We ran r2SCAN+rVV10 on tantalum diselenide (R$\bar{3}$m) and found that its colour parameter L* is 67, its redness (a*) is 8, its b* is 24 and its C* (CIELAB color) is 26. When PdIrTa$_2$ (P4/mmm) is calculated with r2SCAN meta-GGA, the colour parameter L* is 80, the redness (a*) is 0.00, the b* is 2 and the C* (CIELAB color) is 2. We ran r2SCAN meta-GGA on AgIr$_3$La$_2$Sb$_4$ (P$\bar{4}$m2) and found that its colour parameter L* is 70, its redness (a*) is -1, its b* is -1 and its C* (CIELAB color) is 1. When Ru$_5$Ti$_3$P$_4$ (Pm) is calculated with r2SCAN meta-GGA, the colour parameter L* is 80, the redness (a*) is -1, the b* is 2 and the C* (CIELAB color) is 2. We ran r2SCAN+rVV10 on BiAuLa (R$\bar{3}$m) and found that its colour parameter L* is 71, its redness (a*) is 0.00, its b* is -5 and its C* (CIELAB color) is 5. When Ti$_3$HfSc$_2$N$_6$ (C2/m) is calculated with r2SCAN meta-GGA, the colour parameter L* is 71, the redness (a*) is 19, the b* is 40 and the C* (CIELAB color) is 44. We ran r2SCAN meta-GGA on In$_2$PtPd$_5$ (Pbam) and found that its colour parameter L* is 85, its redness (a*) is 0.00, its b* is 6 and its C* (CIELAB color) is 6. When GaZnHf$_2$ (P4/mmm) is calculated with r2SCAN meta-GGA, the colour parameter L* is 76, the redness (a*) is 0.00, the b* is 3 and the C* (CIELAB color) is 3. We ran r2SCAN meta-GGA on Fe$_2$HoB$_2$ (I4/mmm) and found that its colour parameter L* is 76, its redness (a*) is -3, its b* is 2 and its C* (CIELAB color) is 4. When calcium iridate (R$\bar{3}$c) is calculated with r2SCAN meta-GGA, the colour parameter L* is 60, the redness (a*) is -1, the b* is -8 and the C* (CIELAB color) is 8. When In$_4$SrBa (P$\bar{6}$m2) is calculated with r2SCAN meta-GGA, the colour parameter L* is 84, the redness (a*) is 0.00, the b* is 4 and the C* (CIELAB color) is 4. When YMg5Ag2 (Immm) is calculated with r2SCAN meta-GGA, the colour parameter L* is 86, the redness (a*) is 0.00, the b* is 1 and the C* (CIELAB color) is 1. When LaYIn4 (F-43m) is calculated with r2SCAN meta-GGA, the colour parameter L* is 83, the redness (a*) is 1, the b* is 9 and the C* (CIELAB color) is 9. When SnBaTe$_2$F (P4/nmm) is calculated with r2SCAN+rVV10, the colour parameter L* is 71, the redness (a*) is -7, the b* is -8 and the C* (CIELAB color) is 11. We ran r2SCAN meta-GGA on Ni$_3$YP$_2$ (C2/m) and found that its colour parameter L* is 72, its redness (a*) is 1, its b* is 3 and its C* (CIELAB color) is 3. We ran r2SCAN meta-GGA on Ni$_2$LaSrP$_2$ (P$\bar{3}$m1) and found that its colour parameter L* is 72, its redness (a*) is 5, its b* is 17 and its C* (CIELAB color) is 18. When Cu$_5$Pd$_6$Sc (Cmmm) is calculated with r2SCAN meta-GGA, the colour parameter L* is 81, the redness (a*) is 0.00, the b* is 2 and the C* (CIELAB color) is 2. When Mo$_5$WV$_4$ (P4/mmm) is calculated with r2SCAN meta-GGA, the colour parameter L* is 81, the redness (a*) is -1, the b* is 2 and the C* (CIELAB color) is 2. We ran r2SCAN meta-GGA on In$_2$Nb$_3$TaC$_2$ (P3m1) and found that its colour parameter L* is 74, its redness (a*) is 2, its b* is -4 and its C* (CIELAB color) is 5. We ran r2SCAN meta-GGA on ZnIr$_4$Ti$_3$ (Pmma) and found that its colour parameter L* is 78, its redness (a*) is 0.00, its b* is -1 and its C* (CIELAB color) is 1. When Nb$_2$AgSe$_4$ (P3m1) is calculated with r2SCAN+rVV10, the colour parameter L* is 69, the redness (a*) is -4, the b* is -4 and the C* (CIELAB color) is 6. We ran r2SCAN meta-GGA on In$_3$Zr$_{12}$Sc (P4/mmm) and found that its colour parameter L* is 80, its redness (a*) is 2, its b* is 3 and its C* (CIELAB color) is 4. We ran r2SCAN meta-GGA on TiFeCuGa (F-43m) and found that its colour parameter L* is 73, its redness (a*) is 1, its b* is -2 and its C* (CIELAB color) is 3. We ran r2SCAN meta-GGA on CuNi$_2$La (R$\bar{3}$m) and found that its colour parameter L* is 80, its redness (a*) is -1, its b* is 6 and its C* (CIELAB color) is 6. We ran r2SCAN meta-GGA on SnPdRhY (F$\bar{4}$3m) and found that its colour parameter L* is 71, its redness (a*) is 6, its b* is 1 and its C* (CIELAB color) is 6. When AlY (Cmcm) is calculated with r2SCAN meta-GGA, the colour parameter L* is 72, the redness (a*) is 2, the b* is 3 and the C* (CIELAB color) is 4. We ran r2SCAN meta-GGA on AlCu$_5$Si$_2$ (Pbam) and found that its colour parameter L* is 86, its redness (a*) is 0.00, its b* is 13 and its C* (CIELAB color) is 13. We ran r2SCAN meta-GGA on Sc$_6$SbS$_4$ (Cmcm) and found that its colour parameter L* is 77, its redness (a*) is -1, its b* is 23 and its C* (CIELAB color) is 23. When Co$_3$GdB$_2$ (P6/mmm) is calculated with r2SCAN meta-GGA, the colour parameter L* is 77, the redness (a*) is -1, the b* is 7 and the C* (CIELAB color) is 7. When SrIr6SiAs3 (P-6m2) is calculated with r2SCAN meta-GGA, the colour parameter L* is 76, the redness (a*) is -3, the b* is 0.00 and the C* (CIELAB color) is 3. When Ag$_2$PdF (P$\bar{6}$m2) is calculated with r2SCAN meta-GGA, the colour parameter L* is 68, the redness (a*) is 2, the b* is 8 and the C* (CIELAB color) is 8. We ran r2SCAN meta-GGA on ZnAuPt (P2/m) and found that its colour parameter L* is 82, its redness (a*) is 1, its b* is 5 and its C* (CIELAB color) is 5.